## Ti2ZrMoC4 in P2/m
DFT-PBE results
heat of formation: -0.7 eV atom⁻¹